| formula | symmetry | case | theory | remark | net spin moment of the cell [μB] | largest spin moment on one atom [μB] |
|---|---|---|---|---|---|---|
| TlO4Br | No. 62 | Tl-site Cd, sublattice concentration 1/4 | HSE06 hybrid DFT | doubtful | 0.000 | 0.000 |
| melilite-type Sr2ZnGe2OS6 | - | S-site Bi (next to 1 Ge), sublattice concentration 1/12 | PBEsol+D3(BJ) | doubtful: the moment doesn't fit the electron count, so bands are partly filled on this k-mesh | 0.501 | 0.317 |
| Mg3Cd2Zn3S8 | No. 6 | Mg-site Ga (site 3 of 3), sublattice concentration 1/6 | DFT-LDA | doubtful: the moment doesn't fit the electron count, so bands are partly filled on this k-mesh | 0.621 | 0.177 |
| orthorhombic MgSiN2 | No. 33 | N-site Se (site 2 of 2), 3.12% Se-doped | DFT (PBEsol) | - | 1 | 0.083 |
| tetragonal PbTiO3 | No. 99 | O-site C (1-fold site), sublattice concentration 1/18 | OFR2 | - | 2 | 0.695 |
| FeGe3 | No. 2 | neutral missing Ge atom (site 2 of 3), 32-atom host supercell | BEEF-vdW | doubtful | 0.305 | 0.203 |
| Sr7H12Cl2 | No. 174 | Sr-site Na (3-fold site), sublattice concentration 1/14 | DFT-LDA | doubtful | 0.475 | 0.017 |
| SrCoSeO6 | No. 149 | neutral Li interstitial defect, 27-atom host supercell | HSE06 hybrid DFT | - | 2 | 0.482 |
| Cd3Zn5Se4Te4 | No. 160 | Se-site Br (site 2 of 4), 25% Br-doped | MS2 | doubtful | 0.371 | 0.109 |
| MgSc2VO6 | No. 1 | neutral Ar interstitial defect, 30-atom host supercell | DFT (PBEsol) | - | 3 | 0.813 |
| Fr4ZnP2 | R-3m | neutral Zn vacancy, 28-atom cell | DFT (PBEsol) | doubtful: the moment doesn't fit the electron count, so bands are partly filled on this k-mesh | 1.457 | 0.503 |
| Ag2SnSe3 | No. 8 | Sn-site vanadium, sublattice concentration 1/6 | DFT-LDA | doubtful: the moment doesn't fit the electron count, so bands are partly filled on this k-mesh | 0.751 | 0.938 |